First-principles data

4H-carborundum [P6$_{3}$mc], Si self-interstitial, 4H polytype, charge +3, spin 1/2, about C3v symmetry, nucleus: C with 4 Si at 1.88 to 1.90 Å, 4.47 Å from the atom with the most spin; PBEsol on HSE06 geometries (remark: this charge is never the stable one); ¹³C Fermi contact term a: 7.43 MHz; anisotropic ¹³C HFC A$_{aniso}$ (A∥ = A$_{iso}$ + 2A_aniso): 0.34 MHz; spin density integrated over the atom's Voronoi cell: 0.002 electrons